DFT results

Within hybrid DFT (HSE06), the GdCuGa$_{3}$ (100) surface (space group I4mm) (4.1 Å thick) (remark: doubtful) is found to have a DOS within ~0.2 eV of E$_{F}$ of 0.264 states/eV per atom.
Within DFT (r2SCAN), the NiSnSb$_{2}$ (11$\bar{2}$0) surface (space group P3m1) (8.2 Å thick) is found to have a DOS within ~0.2 eV of E$_{F}$ of 0.416 states/eV per atom.
the CaY$_{3}$ (10$\bar{1}$1) surface (space group P6$_{3}$/mmc) (8.5 Å thick) was studied in DFT (LDA), where its DOS within ~0.2 eV of E$_{F}$ equals 2.219 states/eV per atom.
the Zr$_{5}$Fe$_{4}$Rh (110) surface (space group P4/mmm) (8.9 Å thick) was studied in hybrid DFT (HSE06), where its DOS within ~0.2 eV of E$_{F}$ equals 0.488 states/eV per atom, its spin polarisation near the Fermi level equals 4.10 % and its maximum local spin moment equals 2.950 μ_B.
Within DFT-PBEsol, the CePdP (11$\bar{2}$0) surface (space group P6$_{3}$/mmc) (8.3 Å thick) is found to have a DOS within ~0.2 eV of E$_{F}$ of 2.731 states/eV per atom, a spin polarisation near the Fermi level of 81.61 % and a maximum local spin moment of 0.863 μ_B.
The (11-20) surface of LaYP2 (space group R-3m) (10.2 Å film) was studied in r²SCAN+SOC, where its DOS within ~0.2 eV of E$_{F}$ equals 0.242 states/eV per atom.
WMo$_{9}$ (space group P4/mmm) was studied in WC (remark: doubtful), where its DOS within ~0.2 eV of E$_{F}$ equals 0.617 states/eV per atom.
Within DFT-PBEsol, the LaFeSi$_{2}$ (100) surface (space group Cmcm) (6.2 Å thick) is found to have a DOS within ~0.2 eV of E$_{F}$ of 0.689 states/eV per atom, a spin polarisation near the Fermi level of -12.55 % and a maximum local spin moment of 1.734 μ_B.
the Ti$_{2}$Al$_{5}$ (100) surface (space group C2/m) (5.7 Å thick) was studied in DFT (r2SCAN), where its DOS within ~0.2 eV of E$_{F}$ equals 0.996 states/eV per atom.
the La$_{3}$Pd$_{2}$Ag (11$\bar{2}$0) surface (space group R$\bar{3}$c) (3.8 Å thick) was studied in vdW-DF2 (remark: doubtful: the cell's symmetry or starting geometry may have kept it from a lower structure), where its DOS within ~0.2 eV of E$_{F}$ equals 1.040 states/eV per atom.
the Ta$_{5}$Ni$_{8}$ (10$\bar{1}$1) surface (space group R$\bar{3}$m) (8.1 Å thick) was studied in r²SCAN+rVV10, where its DOS within ~0.2 eV of E$_{F}$ equals 0.998 states/eV per atom.
the Ag$_{2}$In (100) surface (space group Pnma) (11.9 Å thick) was studied in r²SCAN+D4 (remark: doubtful), where its DOS within ~0.2 eV of E$_{F}$ equals 0.357 states/eV per atom.
Within hybrid DFT (HSE06), the SrRh$_{2}$SiGe (110) surface (space group P4/nmm) (8.5 Å thick) is found to have a DOS within ~0.2 eV of E$_{F}$ of 0.350 states/eV per atom.
Within r²SCAN+rVV10, the (100) surface of CaCoSi (space group P4/nmm) (5.8 Å film) is found to have a DOS within ~0.2 eV of E$_{F}$ of 0.565 states/eV per atom.
Within DFT (r2SCAN), the Ni$_{4}$ZnAl$_{3}$ (110) surface (space group P4/mmm) (8.1 Å thick) is found to have a DOS within ~0.2 eV of E$_{F}$ of 0.523 states/eV per atom.
Within DFT (r2SCAN), the Rh$_{2}$ZnGe (110) surface (space group P4/mmm) (4.2 Å thick) is found to have a DOS within ~0.2 eV of E$_{F}$ of 0.625 states/eV per atom.